Computed values

We ran ωB97X-D3(BJ) on gaseous TaF5(NH3)⁻ (doublet, anion of: amminepentafluorotantalum) and found that its maximum F–Ta–N valence angle is 176 deg.